DFT results

monoclinic ZrO₂ (P2₁/c, no. 14), Cd at the Zr position (Cd_Zr), net magnetization 0 μB (q = 0), 1 μB (q = -1); HSE06 (remark: a lower electronic state was found; one charge is never the lowest (negative U); one vibration describes it poorly; from an extrapolated curve; such barriers missed their lab check, and real ones can be far lower); Eb,n (classical, CC diagram, q = 0 before capture) 0.03 eV; Marcus barrier for electron capture in charge state 0 0.01 eV
ferroelectric orthorhombic HfO₂, O self-interstitial (Oᵢ), spin magnetic moments of 0 and 1 μB in charge states +2 and +1, respectively, metastable in charge state +2; HSE06 (remark: one charge is never the lowest (negative U); one vibration describes it poorly; such barriers missed their lab check, and real ones can be far lower); classical hole trapping barrier from configuration-coordinate potential energy curves, defect charge +1 before capture 0.52 eV